formula	space group	case	functional	result	experiment
orthorhombic CaCo3Cu5	Amm2, no. 38	-	DFT-r2SCAN	density ρ 7.34 g/cc; decomposition energy (negative if stable) 48 meV atom⁻¹; cohesive energy E_c 4.00 eV atom⁻¹; DOS at the Fermi level 0.53 per eV per atom	-
hexagonal FeSi2W	P-6m2, no. 187	-	DFT-r2SCAN	heat of formation -0.03 eV atom⁻¹	-
orthorhombic CaFe3Sn4	Fmmm, no. 69	double counting: fixed, bands: r2scan, kelvin: 600	r²SCAN+DMFT at 600 K with a fixed double counting	spectral weight on magnetic ions normalised to the total at the poorer edge of the DMFT energy gap, assigned 0 if there is no gap or a broad band sets it 0.00 %	-
monoclinic BiKO6OsSc	P2_1, no. 4	-	DFT-HSE06	total magnetic moment per atom 0.00 Bohr magnetons per atom	-
monoclinic Al2CaO4	P2_1/c, no. 14	(100)-oriented surface, alternate slab termination	DFT-r2SCAN	surface energy per unit area 1.41 J/m2	-
NaFe4N4	P1	(01-1) surface	DFT-r2SCAN	surface energy per unit area 1.12 J/m2	-
cubic BiNb6Tc	Pm-3, no. 200	-	DFT-r2SCAN	bulk elastic modulus 187 GPa	-
orthorhombic N4TiZr2	Cmc2_1, no. 36	-	DFT-r2SCAN	atomic volume 11.3 Å³/atom	-
monoclinic Ga3LuO6	C2/c, no. 15	-	DFT-r2SCAN	heat of formation -2.52 eV atom⁻¹	-
rhombohedral Gd2Mg2O5	R-3m, no. 166	-	DFT-r2SCAN	atomic volume 13.2 Å³/atom	-
tetragonal AuFePd6	I4_1/amd, no. 141	-	DFT-r2SCAN	bulk elastic modulus 181 GPa	-
PbMnZrO5	R32	-	r²SCAN+U+rVV10	atomic volume 12.2 Å³/atom	-
hexagonal Hf5MnSb3	P6_3/mcm, no. 193	-	DFT-r2SCAN	highest magnetic moment on any atom 2.65 Bohr magnetons; J_s 0.11 T; magnitude of the spin polarization at the Fermi level 14 %; FM stabilisation energy against the most favourable competing order 32 meV per magnetic atom	-
triclinic As14CrCs10I2O4	P1, no. 1	-	r²SCAN+rVV10	density ρ 4.10 g/cc; decomposition energy (negative if stable) 48 meV atom⁻¹; cohesive energy E_c 3.23 eV atom⁻¹	-
Cs3NaLiAl3TiF18	Cm	-	DFT-r2SCAN	heat of formation -3.61 eV atom⁻¹	-
B3P2S	R-3m	-	r²SCAN+rVV10	total magnetic moment per atom 0.00 Bohr magnetons per atom	-
ZrO2	Pca21	-	DFT-r2SCAN	density ρ 5.99 g/cc; decomposition energy (negative if stable) 17 meV atom⁻¹; cohesive energy E_c 7.52 eV atom⁻¹	ZrO2 (phase not stated): cohesive energy = 7.7 eV per atom (heat of atomization, solid oxide); ZrO2 (α, P21/c): density = 5.68 g/cm³
rhombohedral Sb	R-3m, no. 166	-	G₀W₀@HSE06 with spin-orbit coupling	signed inversion gap at the G0W0 level (negative when bands are inverted) -1.60 eV; G₀W₀ margin of the topological class 0.38 eV; lasting inversion energy E_inv at the G_0W_0 level -0.38 eV	-
FeCuAsI	P21	-	r²SCAN+rVV10	atomic volume 20.5 Å³/atom	-
tetragonal Ga2RhV	P4/mmm, no. 123	-	DFT-r2SCAN	heat of formation -0.48 eV atom⁻¹	-
monoclinic MgP4Pd5	P2/m, no. 10	-	r²SCAN+rVV10	atomic volume 15.7 Å³/atom	-
tetragonal Mo2N3Y	P4/mmm, no. 123	-	DFT-r2SCAN	total magnetic moment per atom 0.00 Bohr magnetons per atom	-
Gd2MoO5	I4/m	-	DFT-r2SCAN	atomic volume 13.7 Å³/atom	-
half-Heusler FeSbTi	-	-	DFT-r2SCAN	highest magnetic moment on any atom 2.04 Bohr magnetons; J_s 0.21 T; magnitude of the spin polarization at the Fermi level 84 %	-